Simulation summary

Within r2SCAN meta-GGA, Cd2InPN4 [No. 31] is found to have a conduction-band effective mass of 0.19 m_e.